Task: estimate the SCAN result for Ru₂Ca₂N₃F₃ in Fmm2 (at the lattice parameters of Sr₂Ru₂N₃F₃).
Answer: calculated band gap Eg 0.00 eV